Simulation summary

CoTi₆Se₂ in P6̄2m, #189, (101̄0) slab, 11.9 Å thin film / DFT (r2SCAN) / mean distance to the nearest neighbour 2.513 Å / distance between the film's outermost nuclei 10.37 Å / shortest distance between two atoms 2.307 Å
PdScP in Pnma, #62, (001) slab, 14.9 Å thin film / DFT (r2SCAN) / mean distance to the nearest neighbour 2.513 Å / distance between the film's outermost nuclei 13.69 Å / shortest distance between two atoms 2.417 Å
La₂O₃ in R3̄c, #167, (0001) slab, 5.1 Å thin film / hybrid DFT (HSE06) / mean distance to the nearest neighbour 2.229 Å / distance between the film's outermost nuclei 3.969 Å / shortest distance between two atoms 2.179 Å
PdPt₂Co in R3̄m, #166, (112̄0) slab, 4.1 Å thin film / DFT-PBEsol / mean distance to the nearest neighbour 2.537 Å / distance between the film's outermost nuclei 2.693 Å / shortest distance between two atoms 2.237 Å
CuPbF₄ in C2/m, #12, (010) slab, 11.5 Å thin film / DFT-PBEsol / mean distance to the nearest neighbour 1.985 Å / distance between the film's outermost nuclei 10.47 Å / shortest distance between two atoms 1.862 Å
Zn₅Se₃Te₂ in R3m, #160, (112̄0) slab, 4.1 Å thin film / hybrid DFT (HSE06) / mean distance to the nearest neighbour 2.444 Å / distance between the film's outermost nuclei 2.826 Å / shortest distance between two atoms 2.380 Å
CrRbF₆ in R3̄, #148, (112̄0) slab, 7.5 Å thin film / DFT-PBEsol / mean distance to the nearest neighbour 1.908 Å / distance between the film's outermost nuclei 6.489 Å / shortest distance between two atoms 1.746 Å
Pd₅Mo, (101̄0)-oriented film, film thickness ca. 8 Å, Miller–Bravais indices {11-20} in the hexagonal parent, Pt substitution at the outermost Pd positions / DFT-PBEsol / mean distance to the nearest neighbour 2.673 Å / height between the outermost atoms 6.717 Å / distance from a replaced site to the nearest atom of the rest of the film 2.651 Å
ScRbTe₂ in P6₃/mmc, #194, (112̄0) slab, 6.4 Å thin film / hybrid DFT (HSE06) / mean distance to the nearest neighbour 3.008 Å / distance between the film's outermost nuclei 5.465 Å / shortest distance between two atoms 2.747 Å
Hg₂Cd₂STe₃ in Cm, #8, (010) slab, 4.5 Å thin film / DFT (r2SCAN) / mean distance to the nearest neighbour 2.631 Å / distance between the film's outermost nuclei 3.137 Å / shortest distance between two atoms 2.482 Å
quartz-type GeO₂, (101̄1) slab, 10.3 Å thin film / hybrid DFT (HSE06) / mean distance to the nearest neighbour 1.702 Å / distance between the film's outermost nuclei 8.955 Å / shortest distance between two atoms 1.630 Å
Sr2Sn3O8 in C2/m, (110) surface, 16.7 Å film / hybrid DFT (HSE06) / mean distance to the nearest neighbour 2.095 Å / distance between the film's outermost nuclei 15.11 Å / shortest distance between two atoms 1.913 Å
Ag₂Ba in P6/mmm, #191, (112̄0) slab, 9.6 Å thin film / DFT (r2SCAN) / mean distance to the nearest neighbour 3.005 Å / distance between the film's outermost nuclei 7.208 Å / shortest distance between two atoms 2.774 Å
Ti8Ir2Ga in C2/m, (110) surface, 12.3 Å film / DFT (r2SCAN) / mean distance to the nearest neighbour 2.583 Å / distance between the film's outermost nuclei 11.93 Å / shortest distance between two atoms 2.408 Å
RhYGe in Pnma, #62, (110) slab, 9.1 Å thin film / DFT (r2SCAN) / mean distance to the nearest neighbour 2.595 Å / distance between the film's outermost nuclei 8.566 Å / shortest distance between two atoms 2.374 Å
orthorhombic Mo₂C, (110) slab, 11.1 Å thin film / DFT (r2SCAN) / mean distance to the nearest neighbour 2.054 Å / distance between the film's outermost nuclei 9.812 Å / shortest distance between two atoms 1.973 Å
Sn₅NiY₃ in P6̄2m, #189, (101̄0) slab, 6.6 Å thin film / DFT (r2SCAN) / mean distance to the nearest neighbour 2.812 Å / distance between the film's outermost nuclei 4.670 Å / shortest distance between two atoms 2.733 Å
1T-TaS2 in P-3m1, sheet, 3 layers / r2SCAN+D3(BJ) / mean distance to the nearest neighbour 2.466 Å / height between the outermost atoms 14.91 Å / mean spacing of the layers 5.936 Å
In₄Cu₂Au in C2/m, #12, (100) slab, 3.6 Å thin film / DFT (r2SCAN) / mean distance to the nearest neighbour 2.625 Å / distance between the film's outermost nuclei 2.932 Å / shortest distance between two atoms 2.606 Å
FePdOTe in P4/nmm, #129, (100) slab, 7.7 Å thin film / DFT-PBEsol / mean distance to the nearest neighbour 2.198 Å / distance between the film's outermost nuclei 6.994 Å / shortest distance between two atoms 1.925 Å
Ag₂Sr₂Ge, (010)-oriented film, film thickness ~12 Å, plane indexed on the ordered lattice, Au replacing the outermost Ag atoms / DFT-PBEsol / mean distance to the nearest neighbour 2.863 Å / height between the outermost atoms 10.66 Å / distance from a replaced site to the nearest atom of the rest of the film 2.605 Å
ZnNiCoTi in I4̄m2, #119, (100) slab, 5.8 Å thin film / DFT (r2SCAN) / mean distance to the nearest neighbour 2.435 Å / distance between the film's outermost nuclei 4.209 Å / shortest distance between two atoms 2.352 Å
TlKO₂ in R3̄m, #166, (112̄0) slab, 6.9 Å thin film / hybrid DFT (HSE06) / mean distance to the nearest neighbour 2.217 Å / distance between the film's outermost nuclei 5.928 Å / shortest distance between two atoms 2.021 Å
GaPd₂Sr₂, (100)-oriented film, film thickness ~10 Å, plane indexed on the ordered lattice, Ba replacing the outermost Sr atoms / DFT-PBEsol / mean distance to the nearest neighbour 2.705 Å / height between the outermost atoms 8.662 Å / distance from a replaced site to the nearest atom of the rest of the film 3.029 Å
Cr₄Mo₃V₂ in P3̄m1, #164, (101̄0) slab, 14.5 Å thin film / DFT (r2SCAN) / mean distance to the nearest neighbour 2.467 Å / distance between the film's outermost nuclei 13.21 Å / shortest distance between two atoms 2.248 Å
Bi₂CaO₄ in R3̄m, #166, 2D slab, 1 monolayer / rev-vdW-DF2 / mean distance to the nearest neighbour 2.165 Å / height between the outermost atoms 6.024 Å / lattice constant a 3.940 Å
MoW₂Ge₃Si₃ in I4mm, #107, (110) slab, 9.2 Å thin film / DFT-PBEsol / mean distance to the nearest neighbour 2.538 Å / distance between the film's outermost nuclei 7.400 Å / shortest distance between two atoms 2.481 Å
half-Heusler NiZrGe, (110) slab, 6.2 Å thin film / DFT (r2SCAN) / mean distance to the nearest neighbour 2.452 Å / distance between the film's outermost nuclei 4.143 Å / shortest distance between two atoms 2.429 Å
SnHgSr in P6₃mc, #186, (112̄0) slab, 9.8 Å thin film / DFT-PBEsol / mean distance to the nearest neighbour 2.987 Å / distance between the film's outermost nuclei 7.743 Å / shortest distance between two atoms 2.837 Å
NiVGe in Pnma, #62, (110) slab, 9.3 Å thin film / DFT (r2SCAN) / mean distance to the nearest neighbour 2.347 Å / distance between the film's outermost nuclei 8.454 Å / shortest distance between two atoms 2.255 Å
ε-InSe in P-6m2, sheet, 3 layers / r2SCAN+D3(BJ) / mean distance to the nearest neighbour 2.645 Å / height between the outermost atoms 22.27 Å / mean spacing of the layers 8.472 Å
Hg₂CdS₃ in I4̄m2, #119, (100) slab, 8.3 Å thin film / hybrid DFT (HSE06) / mean distance to the nearest neighbour 2.484 Å / distance between the film's outermost nuclei 6.695 Å / shortest distance between two atoms 2.472 Å